Calculated properties

CaZnGe (P6_3/mmc, No. 194)
functional: r²SCAN
electronic density of states at the Fermi level N(E_F): 0.23 per eV per atom

Cs4CePm3S8 (R-3m, No. 166)
functional: r2SCAN+rVV10
atomic volume: 30.6 A^3/atom

CuNb2O6 (C2, No. 5)
functional: HSE06
maximum magnitude of the atomic-sphere moment μ(Cu): 0.78 μ_B

TaW2 (Fmmm)
functional: r²SCAN
elastic stiffness C11: 459 GPa
elastic stiffness C12: 193 GPa
elastic stiffness C13: 192 GPa
elastic stiffness C22: 399 GPa
elastic stiffness C23: 220 GPa
elastic stiffness C33: 438 GPa

Ti3C2O (C2/m, No. 12)
functional: r²SCAN
elastic stiffness C44: 174 GPa
elastic stiffness C55: 176 GPa
elastic stiffness C66: 176 GPa
elastic stiffness C15: -2.5 GPa
elastic stiffness C25: 8.4 GPa
elastic stiffness C35: 2.4 GPa

HfCuGa2 (Cmcm)
functional: r²SCAN
Re(ε) at 633 nm: 4.7
imaginary part of the dielectric constant at a wavelength of 633 nm: 21

In3Ga4Ge2 (P-62m, No. 189)
functional: r²SCAN
electronic density of states at the Fermi level N(E_F): 0.32 per eV per atom

MnAu6Zn2 (C2/c, No. 15)
functional: r²SCAN
distance between the nearest gold and zinc atoms: 2.63 Å
distance between the nearest manganese and gold atoms: 2.75 Å